DFT results

At the SOGGA level, CoIrSnV [No. 216] shows a density of states within about 0.2 eV of the Fermi level of 0.967 states/eV per atom, a mean Fermi velocity of 1.590 10⁵ m/s, a spin polarisation near the Fermi level of 39.76 % and a largest spin moment on one atom of 1.380 μB.